First-principles data

CaNi4Si (Pmma, No. 51), no spin by r2SCAN => density 6.28 g cm⁻³, cohesive energy of the solid 4.63 eV/atom, D(EF) 0.406 per eV per atom
TaMn7Ni8As8 (Pmm2) by r2SCAN => density 7.56 g cm⁻³, decomposition energy (negative if stable) 9 meV per atom, cohesive energy of the solid 4.20 eV/atom, D(EF) 0.23 per eV per atom